{"compound": "cesium strontium iodide", "space_group": "Cmcm, no. 63", "method": "r2SCAN+rVV10", "average volume per atom [Å³/atom]": 46.5}
{"compound": "Rb2Fr2OBr2", "space_group": "I4/mmm, no. 139", "method": "r2SCAN+rVV10", "average volume per atom [Å³/atom]": 38.6}